Simulation summary

| Compound | Space group | Method | Remark | Result |
|---|---|---|---|---|
| Pb₃Ga₃Ge₂SbO₁₄ | P321 | SG4 | - | volume 13.8 Å³ per atom |
| ordered Sn₀.₄Ge₀.₆Se₀.₂Te₀.₈ | R3m | rVV10 | - | bulk modulus 34 GPa |
| CuPt-ordered GaP₀.₅As₀.₅ | - | r²SCAN+D3(BJ) | doubtful: it includes the strain energy of another functional's geometry | energy of formation -0.47 eV per atom |
| Y2IrAuC | P4/mmm | r²SCAN+SOC | - | volume 19.2 Å³ per atom |